Within r2SCAN, an additional copper atom in the amorphous TiSi2O6 matrix (in the +1 charge state, mean over the most stable site of each cell) (remark: this method missed its lab check; a learned potential made the glass) is found to have a minimum interatomic distance to Cu of 1.84 Å.